DFT results

Within DFT (LDA), a neutral Ca antisite on the Ge site (Ca$_{\mathrm{Ge}}$) (3-fold site) in CaZnGe in P31m (supercell size: 27 atoms) is found to have a DOS within ~0.4 eV of E$_F$ of 0.317 states/eV per atom. Sn$_4$Si$_3$Ge$_5$ in Cm was studied in GFN1-xTB (tight binding), where its bulk modulus equals 69 GPa. F incorporated on the C sublattice (F$_{\mathrm{C}}$) (site 2 of 2) in Ti$_4$C$_3$S in P6$_3$/mmc (x_F = 5.56%) was studied in DFT-r2SCAN, where its DOS within ~0.4 eV of E$_F$ equals 0.335 states/eV per atom. In substituting for Nb in D022 NbAl3 in I4/mmm (11.1% In) was studied in r2SCAN+D3(BJ)-ATM, where its DOS within ~0.4 eV of E$_F$ equals 0.245 states/eV per atom. Within DFT (LDA), In substituting for Sn in Pd5SnP in P4/mmm (1 in 4) (remark: doubtful: it includes the strain energy of another functional's geometry) is found to have a substitution energy E$_{sub}$ of -0.2 eV. Neutral interstitial Rb (Rb$_{\mathrm{i}}$) in RbNaTeBr$_6$ in P312 (supercell size: 27 atoms) was studied in DFT-r2SCAN, where its net μ$_{spin}$ per cell equals 1 Bohr magnetons and its maximum site-projected spin moment equals 0.147 Bohr magnetons. A neutral vacancy on the Rh sublattice (V$_{\mathrm{Rh}}$) in Zr$_3$IrRh$_2$Zn$_3$ in P31m (supercell size: 27 atoms, reference: pure elements) was studied in optB88-vdW (remark: doubtful: it includes the strain energy of another functional's geometry), where its E$_{form}$ equals 2.5 eV. Within DFT-HSE06, the (001) facet of Mg$_2$YPd in Cmcm (16.5 Å slab) is found to have a calculated band gap of 0.0 eV. V$_2$IrRh$_5$ in Amm2 was studied in r2SCAN+rVV10 (remark: doubtful: it includes the strain energy of another functional's geometry), where its E$_{form}$ equals -0.4 eV per atom. The (11-20) facet of 2H-Au (5.7 Å slab) was studied in DFT-HSE06 (remark: doubtful), where its DOS within ~0.2 eV of E$_F$ equals 0.380 states/eV per atom. Within DFT-r2SCAN, LaIn$_3$Bi$_2$ in C2/c is found to have a minimum atomic pair distance r$_{min}$ of 3.130 angstrom. Within HSEsol, the (100) facet of RbSnCl$_3$ in P2$_1$/m (5.5 Å slab) is found to have a calculated direct gap E$_g$,dir of 4.577 eV. Within DFT-HSE06, Ge substituting for Al in AlVO4 in F-43m (25% Ge) is found to have a calculated width of the largest electronic gap close to E$_F$ of 3.212 eV, a calculated energy separation between the highest filled and lowest empty states of 0.253 eV, a net μ$_{spin}$ per cell of 1 Bohr magnetons and a maximum site-projected spin moment of 0.236 Bohr magnetons. S substituting for O (site 2 of 3) in CsLi2H3O3 in P21/m (1 in 12) was studied in DD-r2SCANH, where its calculated width of the largest electronic gap close to E$_F$ equals 6.412 eV and its calculated energy separation between the highest filled and lowest empty states equals 6.412 eV. Cr$_3$Co$_5$ in Cmmm was studied in SCAN+rVV10 (remark: doubtful), where its magnetization M equals 1.4 μB/atom. Within DFT-HSE06, a neutral C antisite on the N site (C$_{\mathrm{N}}$) (site 3 of 5) in Hf$_4$Ti$_2$CN$_5$ in P1 (supercell size: 24 atoms) is found to have a DOS within ~0.4 eV of E$_F$ of 0.246 states/eV per atom. Within DFT-HSE06, a neutral B vacancy (site 1 of 2) in CaCr2B6 in Immm (27-atom cell) is found to have a DOS within ~0.4 eV of E$_F$ of 0.274 states/eV per atom. Within DFT-PBEsol, La$_2$PdAu$_3$Ge$_4$ in C222 is found to have a unit-cell parameter a of 6.196 angstrom, a b of 6.208 angstrom and a c lattice constant of 10.48 angstrom. Within PET-MAD-S 1.6 (machine-learned potential), Ti5AlPb2 in I4/mcm (remark: without LO-TO splitting) is found to have a maximum zone-center phonon frequency (no LO-TO splitting) of 411 cm⁻¹. Within DFT-HSE06, the (11-20) facet of RuCoNi$_2$ in R-3m (5.1 Å slab) (remark: doubtful) is found to have a work function Φ of 4.1 eV. Within DFT-r2SCAN, ordered Sr$_{0.5}$Ca$_{0.5}$MgAg$_2$ in Pmm2 is found to have a cell volume per atom of 24 A^3/atom. Within DFT-r2SCAN, Si substituting for Ga (8-fold site) in Y3Ir2Ga9 in C2/m (1 in 18) is found to have a substitution energy E$_{sub}$ of 0.3 eV. The (010) surface of V2CuGa in P21/m (9.4 Å film) was studied in PET-MAD-S 1.6 (machine-learned potential), where its specific surface energy equals 2.1 J m⁻². Within DFT-PBEsol, the (110) facet of Fe$_2$Ir$_3$Zn in P4/mmm (5.7 Å slab) is found to have a work function Φ of 5.1 eV.